{"compound": "Ni(001)/Pb-ended tetragonal perovskite-structured PbTiO3(100) stack", "method": "r2SCAN+rVV10", "remark": "this method failed a lab check: a work of adhesion's change between two substrates", "W_sep [J m⁻²]": 1.26, "work of adhesion W_ad (at most 2γ_metal) [J m⁻²]": 1.26, "wetting angle [degrees]": 125}
{"compound": "film of R3c LiNbO3(11-20) on R3c LiTaO3(11-20)", "method": "r2SCAN+rVV10", "W_sep [J m⁻²]": 3.11, "shortest interatomic distance across the interface [Å]": 2.01, "interface dipole barrier [eV]": -0.0248}
{"compound": "film of R-3 ZnPdF6(0001) on R-3c InF3(0001)", "method": "r2SCAN+rVV10", "W_sep [J m⁻²]": 1.20, "shortest interatomic distance across the interface [Å]": 1.94, "interface dipole barrier [eV]": 0.849}
{"compound": "film of P-3m1 CaI2(0001) on Pnma MgB4(100)", "method": "r2SCAN+rVV10", "W_sep [J m⁻²]": 0.292, "shortest interatomic distance across the interface [Å]": 3.13, "interface dipole barrier [eV]": -0.611}
{"compound": "film of Fm-3m KF(100) on Fd-3m Si(110), coincidence cell 4", "method": "r2SCAN+rVV10", "W_sep [J m⁻²]": 0.328, "shortest interatomic distance across the interface [Å]": 1.68, "interface dipole barrier [eV]": -2.38}
{"compound": "film of Pm-3m SrTiO3(110) on F-43m SiGe(110)", "method": "r2SCAN+rVV10", "W_sep [J m⁻²]": 1.80, "shortest interatomic distance across the interface [Å]": 1.71, "interface dipole barrier [eV]": -1.23}
{"compound": "film of P-3m1 MgCl2(0001) on Fm-3m LiCl(100)", "method": "r2SCAN+rVV10", "W_sep [J m⁻²]": 0.173, "shortest interatomic distance across the interface [Å]": 3.45, "interface dipole barrier [eV]": 0.0906}
{"compound": "film of P21/c LaVO4(001) on P21/m PbTi3O7(001)", "method": "r2SCAN+rVV10", "W_sep [J m⁻²]": 1.24, "shortest interatomic distance across the interface [Å]": 1.93, "interface dipole barrier [eV]": -0.739}
{"compound": "film of Pnnm CaCl2(010) on P42/ncm AuI(001), coincidence cell 2", "method": "r2SCAN+rVV10", "W_sep [J m⁻²]": 0.123, "shortest interatomic distance across the interface [Å]": 3.53, "interface dipole barrier [eV]": 0.350}
{"compound": "Fm-3m TiC(100) on I4/mmm TiH2(101), fit 2", "method": "r2SCAN+rVV10", "W_sep [J m⁻²]": 2.25, "shortest interatomic distance across the interface [Å]": 1.95, "contact potential difference (CPD) [eV]": 0.517}
{"compound": "film of Fm-3m Ir(110) on I4/mmm WSi2(101), coincidence cell 3", "method": "r2SCAN+rVV10", "W_sep [J m⁻²]": 4.90, "shortest interatomic distance across the interface [Å]": 2.21, "contact potential difference (CPD) [eV]": -0.0350}
{"compound": "film of Cmc21 Si2N2O(110) on I41/amd TiO2(101)", "method": "r2SCAN+rVV10", "W_sep [J m⁻²]": 1.53, "shortest interatomic distance across the interface [Å]": 1.68, "interface dipole barrier [eV]": 0.984}
{"compound": "Pm-3m KZnF3(100) on Fm-3m CaF2(110), fit 2", "method": "r2SCAN+rVV10", "W_sep [J m⁻²]": 0.793, "shortest interatomic distance across the interface [Å]": 2.04, "interface dipole barrier [eV]": 0.995}
{"compound": "Pd(001)/HfO2(001) (baddeleyite type) stack", "method": "r2SCAN+rVV10", "remark": "this method failed a lab check: a work of adhesion's change between two substrates", "W_sep [J m⁻²]": 1.48, "work of adhesion W_ad (at most 2γ_metal) [J m⁻²]": 1.48, "wetting angle [degrees]": 107}
{"compound": "film of P63/mmc Be(0001) on I4/mcm W5Si3(110), coincidence cell 2", "method": "r2SCAN+rVV10", "W_sep [J m⁻²]": 4.23, "shortest interatomic distance across the interface [Å]": 2.24, "contact potential difference (CPD) [eV]": 0.736}
{"compound": "film of Fm-3m Al(111) on Fm-3m RbBr(100)", "method": "r2SCAN+rVV10", "remark": "this method failed a lab check: work of separation", "W_sep [J m⁻²]": 0.266}
{"compound": "film of I41/a CaWO4(112) on P63mc CdSe(10-10), coincidence cell 2", "method": "r2SCAN+rVV10", "W_sep [J m⁻²]": 0.620, "shortest interatomic distance across the interface [Å]": 2.30, "interface dipole barrier [eV]": -0.218}
{"compound": "film of Fm-3m Pt(110) on R3m CsGeI3(11-20)", "method": "r2SCAN+rVV10", "remark": "this method failed a lab check: work of separation", "W_sep [J m⁻²]": 1.33}
{"compound": "Fm-3m BaF2(110) on P4/nmm LaOBr(001)", "method": "r2SCAN+rVV10", "W_sep [J m⁻²]": 0.221, "shortest interatomic distance across the interface [Å]": 3.36, "interface dipole barrier [eV]": -0.0235}
{"compound": "4H SiC(11-20) on Cmc21 Zn2PN3(100)", "method": "r2SCAN+rVV10", "W_sep [J m⁻²]": 3.68, "shortest interatomic distance across the interface [Å]": 1.83, "interface dipole barrier [eV]": 1.99}
{"compound": "R-3m BaTiF6(01-12) on F-43m InP(110)", "method": "r2SCAN+rVV10", "W_sep [J m⁻²]": 0.368, "shortest interatomic distance across the interface [Å]": 2.27, "interface dipole barrier [eV]": -0.627}
{"compound": "film of Pm-3m LuPd(110) on P63/mmc Hf2S(0001)", "method": "r2SCAN+rVV10", "W_sep [J m⁻²]": 2.92, "shortest interatomic distance across the interface [Å]": 2.68, "contact potential difference (CPD) [eV]": -0.964}
{"compound": "I4/mmm Ba2ZrS4(001) on I4/mmm Ba2HfS4(001)", "method": "r2SCAN+rVV10", "W_sep [J m⁻²]": 0.994, "shortest interatomic distance across the interface [Å]": 3.06, "interface dipole barrier [eV]": 0.0939}
{"compound": "film of P42/mnm IrO2(100) on Fm-3m ThN(110), coincidence cell 2", "method": "r2SCAN+rVV10", "W_sep [J m⁻²]": 6.80, "shortest interatomic distance across the interface [Å]": 1.84, "contact potential difference (CPD) [eV]": 3.10}